amorphous In-Ga-Zn oxide (In:Ga:Zn = 2:3:1), O atom (bonded to 2 In and 1 Ga; 2.96 Å from the defect) at an O vacancy with one H 2.5 Å away (charge -1; as H on metal; the missing O was bonded to 2 In, 1 Ga and 1 Zn; the metals nearest to the vacant site are In at 1.6 Å, Ga at 1.7 Å, Zn at 2.3 Å, In at 2.6 Å and In at 3.5 Å); r2SCAN (remark: such values missed their lab check; a learned potential made the glass; metals trap two of the electrons, and in HSE06 such forms are almost never as stable as charge +1); C_Q(¹⁷O) 4.96 MHz; η (EFG) 0.67
diamond cubic silicon [No. 227], Sn-Pt pair (Sn$_\text{Si}$–Pt$_\text{Si}$), charge +1, spin 1/2, about Cs symmetry, nucleus: Si with 4 Si at 2.35 to 2.36 Å, 3.77 Å from the atom with the most spin; PBEsol on HSE06 geometries (remark: the isotropic part lacks core polarization); ²⁹Si Fermi contact term -8.63 MHz; b(²⁹Si) (A∥ = a + 2b) -2.63 MHz
Mg-doped Σ5 (310)[001] symmetric tilt grain boundary in fcc Rh, solute coverage 1.09 atoms/nm²; r2SCAN (remark: this method missed its lab check); most negative segregation energy among the sites, from the most stable site in bulk Rh (negative = attractive) -0.48 eV
a regular O atom near the interface of Si4O5N2 on Si(001), 0.5 Å into the amorphous Si4O5N2 from interface 2, total charge +1, reaction: H in a bond of the channel → H on the interface's O; HSE06 (remark: one path at one site in one model; not checked against measurements); E$_{TS}$ − E$_{IS}$ 1.54 eV; backward barrier 1.08 eV; reaction energy ΔE$_r$ (E$_{FS}$ − E$_{IS}$) 0.46 eV
amorphous Al$_2$O$_3$ layer on beta-Ga$_2$O$_3$(-201), Al atom (bonded to 4 O at 1.80 to 1.87 Å; 1.9 Å from the defect's centre; 2.6 Å into the amorphous Al2O3 from the interface) at an O vacancy (charge 0; 1.0 Å into the amorphous Al2O3 from the interface) in a stack; r2SCAN ΔSCF on HSE06 geometries (remark: atoms' shifts narrowly missed their lab check; one small model of the interface; the glass has partly ordered; the frozen core made Al's shifts 12% off in test molecules); Al 2p binding energy shift relative to the average inside the defect-free amorphous Al$_2$O$_3$ -0.49 eV
aqueous-phase hydrolysis of the Ge-O linkage by water in the Ge(OGeH$_3$)$_2$(OH)-OGeH$_3$ cluster representing GeO$_2$, associative reaction in pure water with 3 more waters included explicitly; LC-ωPBE-D3(BJ)/SMD//B3LYP-D4 (remark: this method missed its lab check); free energy of the pre-reaction complex with respect to the isolated reactants at 25 °C 11.6 kJ/mol; ΔG‡(TS1) relative to separated reactants (Ge–O formation + 2 H transfers, 25 °C) 68.7 kJ/mol; Gibbs free energy at 25 °C of adduct intermediate Int1 referenced to the infinitely separated reactants 40.4 kJ/mol; free energy of intermediate 2 (an adduct) with respect to the isolated reactants at 25 °C 38.8 kJ/mol; ΔG$_{TS2}$ relative to the free reactants (Ge-O breaking, T = 25 °C) 39.1 kJ/mol; G(product complex) − G(separated reactants) at 25 °C 23.2 kJ/mol
distorted cubic TaN(100) without adsorbates, surface N atom (bonded to 4 Ta, and to Si of the adsorbate; 0.4 Å above the adsorbate-free surface's top heavy atom) beside reacted SiMe3(OMe) (split into C3H9Si (on N) and CH3O (on Ta)), adsorbed at a surface density of 0.65 × 10¹⁴ per cm²; r2SCAN ΔSCF on r2SCAN+rVV10 geometries (remark: its lab check passed, but had no case like this; the thin slab distorts; the surface is metastable, as it has a lower form; the slab is probably too thin, so it may be 0.4 eV off; other products may be lower); N 1s core-level binding energy (CLBE, Fermi-level reference, aligned to one measured peak) 398.01 eV; ΔE$_B$(N 1s) relative to the substrate line -0.42 eV; N 1s BE shift from the substrate line (initial-state part only) -0.75 eV; core-hole screening contribution to the N 1s BE shift relative to the substrate signal 0.33 eV
AuCu [No. 123], (111) cleavage, L10 phase, interplanar spacing 2.23 Å at the cut, each face terminated by both Cu and Au; r2SCAN; energy per unit area to pull the two half-crystals rigidly apart by 0.15 Å 0.085 J m⁻²; energy per unit area to pull the two half-crystals rigidly apart by 0.3 Å 0.280 J m⁻²; energy per unit area to pull the two half-crystals rigidly apart by 0.45 Å 0.517 J m⁻²; energy per unit area to pull the two half-crystals rigidly apart by 0.6 Å 0.758 J m⁻²; energy per unit area to pull the two half-crystals rigidly apart by 0.8 Å 1.054 J m⁻²; energy per unit area to pull the two half-crystals rigidly apart by 1.05 Å 1.362 J m⁻²
amorphous mixed oxide of indium, gallium and zinc in the atomic proportions 1:4:1, Ga atom (bonded to 5 O; to 4 O without the defect; 2.41 Å from the defect) at interstitial H (charge -1; as a hydroxyl; nearest metals Ga at 2.4 Å, Ga at 2.4 Å, Ga at 2.5 Å, In at 2.6 Å and Ga at 2.8 Å); r2SCAN (remark: such values missed their lab check; a learned potential made the glass; metals trap two of the electrons, and in HSE06 such forms are almost never as stable as charge +1; includes a lasting rearrangement of the glass); ⁷¹Ga quadrupole coupling C_Q (eQV_zz/h) 17.2 MHz; η (EFG) 0.85
gaseous Cr(C2Me2)(CO)4, name: (2-butyne)tetracarbonylchromium; G0W0@ωB97X-D3(BJ)//ωB97X-D3(BJ) (remark: not checked against measurements); ionization energy of occupied level 7, counted from the highest, degenerate levels grouped 13.8 eV; ionization energy of occupied level 8, counted from the highest, degenerate levels grouped 14.2 eV; ionization energy of occupied level 9, counted from the highest, degenerate levels grouped 14.7 eV; ionization energy of occupied level 10, counted from the highest, degenerate levels grouped 14.8 eV; ionization energy of occupied level 11, counted from the highest, degenerate levels grouped 15.0 eV; ionization energy of occupied level 12, counted from the highest, degenerate levels grouped 15.1 eV
AlN(10-10) with 1 ML NH$_2$ atop surface Al and 1 ML H atop surface N (one per site), band of the C-C stretch of CH3 bonded to C (mixed with the N-C stretch of CH2 bonded to C and N; rock of CH3 bonded to C; the lower in wavenumber of 2 such; 3 modes per cell) at the reacting site after the step N-H* + Hf(NEtMe)4 → N-Hf(NEtMe)3* + HNEtMe, cell area 0.9 nm²; PBEsol (remark: not checked against measurements; the product may have lower forms); infrared band strength per cell for out-of-plane polarisation 1.9 km/mol
O dangling bond (backed by one Si) with added CH3 near the interface of SiO2 on Si0.75Ge0.25(001) strained to Si, within non-crystalline SiO$_2$, 5.4 Å from interface no. 1; r2SCAN (remark: one site in one model; the site was built around H, so may be tight; a lower structure may be missing; not checked against measurements); passivation reaction energy (negative if exothermic) exchanging atoms with graphite and H2 molecules (Fermi level at mid-gap of Si0.75Ge0.25) -1.95 eV; passivation reaction energy (negative if exothermic) from CH$_4$, releasing 1/2 H$_2$, Fermi level at mid-gap of Si$_{0.75}$Ge$_{0.25}$ -0.71 eV
Ta2N [P-31m], dissolved Zr, rich limits set by the pure elements or spontaneous vacancies, ignoring other compounds; r2SCAN (remark: this method missed its lab check); equilibrium activation energy for diffusion by the Ta vacancy mechanism, relative to its most stable site (Ta-rich limit) 6.17 eV; activation energy for Ta-vacancy-mediated diffusion at equilibrium under N-rich conditions, referenced to the most stable site 4.63 eV
amorphous gallium zinc oxide with an atomic Ga:Zn ratio of 1:5, O atom (bonded to 4 Zn; 3.14 Å from the defect) at an O vacancy (charge 0; the missing O was bonded to 1 Ga and 2 Zn; nearest metals Ga at 1.5 Å, Zn at 1.5 Å, Zn at 1.8 Å, Ga at 3.1 Å and Zn at 3.2 Å); r2SCAN (remark: such values missed their lab check; a learned potential made the glass); C_Q(¹⁷O) -0.54 MHz; η (EFG) 0.45
wurtzite gallium nitride [No. 186], vacancy-In pair (V$_\text{Ga}$–In$_\text{Ga}$), charge -2, spin 1/2, about Cs symmetry, nucleus: Ga with 4 N at 1.93 to 1.96 Å, 3.02 Å from the atom with the most spin; HSE06 (remark: the isotropic part lacks core polarization); gallium-69 contact hyperfine constant -8.18 MHz; anisotropic part (A∥ − a$_{iso}$)/2 of the ⁶⁹Ga hyperfine interaction 0.26 MHz
zinc-blende indium phosphide [No. 216], P-O pair (P$_\text{In}$–O$_\text{P}$), +3 charge state, C_3v configuration; RPBE at r2SCAN's lattice; d(P–O) at the defect (64-atom host supercell, 1 k-point) 1.534 Å
S at the Mo(110)/TaN(0001) coincidence interface with N-terminated WC-type TaN, solute substitution for Mo at a distance of 3.1 Å from the interface plane, one solute per 1.05 nm², 15:14 surface-cell coincidence, 0.4° rotation, strain on TaN 1.4% and -0.7%; r2SCAN (remark: not checked against measurements; an idealized interface, with no sites tried inside the TaN); E$_{seg}$ vs. substitutional solute in bulk Mo (E$_{seg}$ < 0: segregation favored) -0.85 eV
reaction MoH2Cp2* → MoH2(Cp)* + (Cp)* on Mo(111); optB88-vdW//rev-vdW-DF2 (remark: this method puts whole depositions too far uphill; an adsorbate's ring lies on the surface, and has nearly left its metal); energy change of the surface reaction, each species adsorbed on its own -0.62 eV
hydrolytic Si–N scission by the acid H$_3$O⁺(aq) in a Si(NH$_2$)$_2$(OH)-NHSiH$_3$ cluster representing silicon nitride, associative attack at 1 molar etchant, with 4 more water molecules included explicitly; LC-ωPBE-D3(BJ)/SMD//B3LYP-D4 (remark: this method missed its lab check); free energy of the pre-reaction complex with respect to the isolated reactants at 25 °C -23.6 kJ/mol; relative Gibbs energy of TS1 (Si-O formation, 25 °C, separated reactants taken as zero) -5.5 kJ/mol; Gibbs free energy at 25 °C of adduct intermediate Int1 referenced to the infinitely separated reactants -25.9 kJ/mol; free energy of intermediate 2 (an adduct) with respect to the isolated reactants at 25 °C -12.8 kJ/mol; G$_{rel}$ of the 3rd intermediate (adduct, T = 25 °C, zero at isolated reactants) -72.7 kJ/mol; Gibbs free energy of TS4 (Si–O bond formation) relative to the separated reactants at 25 °C -20.6 kJ/mol
m-phase ZrO$_2$ (P21/c), Mg dopant at 3.12% of cation sites, O vacancies at 1.56% (charge-compensating) and 1.56% (uncompensated) of O sites, σ = 0, single SQS configuration, Zr$_{31}$MgO$_{62}$; HSE06 (remark: not checked against measurements); mean strain-clamped static permittivity, electronic plus ionic 18.9; average ion-clamped dielectric constant ε$_∞$ 4.59; lowest principal static dielectric constant at constant strain 16.2; intermediate principal low-frequency dielectric constant at constant strain, ionic plus electronic 19.5; ε$_{max}$^S (static, largest principal value) 20.8
α-aluminum oxide, Zn-C pair (Zn$_\text{Al}$–C$_\text{O}$), charge -1, spin 1, about C1 symmetry, nucleus: Zn with 4 O at 1.95 to 2.16 Å and 1 C at 2.14 Å, part of the defect, 2.14 Å from the atom with the most spin; PBEsol on HSE06 geometries; C$_Q$(⁶⁷Zn) 12.8 MHz; site spin magnetisation (Voronoi-cell integration) 0.101 electrons
perovskite BaTiO$_3$ with 1 Mg and 2 Nb both substituting for Ti per 8 formula units, most favorable arrangement found, cell and ions relaxed, space group Cm (No. 8), referred to pseudo-cubic axes a ≤ b ≤ c; PBEsol (remark: the same calculation in PBEsol on the r2SCAN+rVV10 structure missed its lab check); high-frequency dielectric constant along a 5.65; ion-clamped dielectric constant along b 5.59; ε$_∞$ (E ∥ c) 5.59
one Cd atom on defect-free freestanding single-layer 1T-SnS$_2$; RPBE on r2SCAN+rVV10 geometries (remark: the same calculation in r2SCAN+rVV10 missed its lab check; may not be converged; a lower state that displaces an atom of the sheet isn't counted); binding energy at the most stable site, relative to the free atom (positive = bound) -0.62 eV
an adlayer of NH3 on Al-terminated Ni2Al3(10-11), 1.21 nm² cell; r2SCAN+rVV10//rev-vdW-DF2 (remark: not checked against measurements); mean energy of adsorption per adsorbed species at 0.8 nm⁻² (more negative = stronger binding, zero = unbound) -1.23 eV; mean energy of adsorption per adsorbed species at 4.1 nm⁻² (more negative = stronger binding, zero = unbound) -1.02 eV; mean energy of adsorption per adsorbed species at 5.8 nm⁻² (more negative = stronger binding, zero = unbound) -0.83 eV; mean energy of adsorption per adsorbed species at 8.3 nm⁻² (more negative = stronger binding, zero = unbound) -0.62 eV
tetragonal STO [No. 140], Tc-for-Ti substitution, charge +1, spin 1, about C1 symmetry, nucleus: Ti with 6 O at 1.89 to 2.01 Å, 3.91 Å from the atom with the most spin; HSE06 (remark: hardly checked against measurements for such a metal; some of the distortion may be the host's own); isotropic hyperfine parameter a for ⁴⁷Ti 1.00 MHz; ⁴⁷Ti anisotropic hyperfine coupling b (A∥ = a + 2b) -0.05 MHz
gaseous NiHCl, name: chlorohydridonickel; binary-encounter-Bethe (BEB) theory on Hartree-Fock orbitals with an ωB97M-V threshold (remark: not checked against measurements); total ionisation cross section σ$_{ion}$ for 12 eV electrons 0.135 Å²; total ionisation cross section σ$_{ion}$ for 15 eV electrons 1.17 Å²
a-InGaZnO$_4$ obtained at a quenching rate of 3 K ps⁻¹, O atom (bonded to 1 In and 2 Ga; 3.41 Å from the defect) at an O vacancy holding one H (charge +1; as H on metal; the missing O was bonded to 1 In, 1 Ga and 1 Zn; nearest metals Zn at 1.8 Å, In at 2.0 Å, Ga at 2.5 Å, Ga at 3.3 Å and In at 3.7 Å); LAK on r2SCAN geometries (remark: such values missed their lab check; a learned potential made the glass); C_Q(¹⁷O) 5.26 MHz
wurtzite ZnO alloyed with Cd at 8.33% of the cation sites, (0001) film, in-plane biaxial strain +3%, a single quasi-random Zn$_{44}$Cd$_4$O$_{48}$ configuration; PBEsol (remark: not checked against measurements; the gap is narrow, which makes responses unsure); longitudinal acoustic velocity along c (open circuit) 5.57 km/s
wurtzite ZnO [P63mc], Na on Zn's site next to Si on Zn's site, in its lowest form at each charge; r2SCAN (remark: not checked against measurements); minimum principal component of the elastic dipole tensor, charge state +1, Fermi level at the valence band maximum (positive for expansion) 1.3 eV; intermediate principal double-force moment of the defect (elastic dipole, positive = expansive), charge +1, Fermi level at the top of the valence band 3.1 eV; largest principal elastic dipole component, q = +1, Fermi level referenced to and set at the VBM (positive sign for lattice dilation) 5.3 eV
monoclinic zirconium dioxide, La-C pair (La$_\text{Zr}$–C$_\text{O}$), charge 0, spin 1/2, on the O site with 4 Zr at a mean 2.21 Å, about C1 symmetry, nucleus: Zr with 6 O at 2.03 to 2.22 Å and 1 C at 2.54 Å, 2.54 Å from the atom with the most spin; HSE06 (remark: the isotropic part is numerically unsure by about 3 MHz; the isotropic part lacks core polarization); smallest-magnitude principal value of the ⁹¹Zr hyperfine tensor -36.7 MHz; zirconium-91 principal hyperfine coupling (intermediate in magnitude) -38.5 MHz; largest-magnitude principal value of the ⁹¹Zr hyperfine tensor -73.7 MHz
amorphous gallium zinc oxide with an atomic Ga:Zn ratio of 5:1, O atom (bonded to 3 Ga at 1.87 to 1.98 Å), undefected host, quenched structure no. 7; r2SCAN with semicore states (remark: such values missed their lab check; a learned potential made the glass); C_Q(¹⁷O) 4.43 MHz
amorphous gallium zinc oxide with an atomic Ga:Zn ratio of 1:1, Ga atom (bonded to 4 O; 3.06 Å from the defect) at an O vacancy (charge +2; the missing O was bonded to 1 Ga and 2 Zn; nearest metals Zn at 2.5 Å, Zn at 2.5 Å, Ga at 2.8 Å, Ga at 3.1 Å and Ga at 3.4 Å); r2SCAN (remark: not checked against measurements; a learned potential made the glass; includes a lasting rearrangement of the glass; without the cell's charged background, about 0.2 eV higher per unit of positive charge; with the core hole its sign may differ); initial-state contribution to the Ga 1s binding energy shift from the average over Ga atoms in the defect-free film 0.02 eV; initial-state Ga 1s core-level shift (CLS) from the same atom's binding energy in the pristine structure -0.04 eV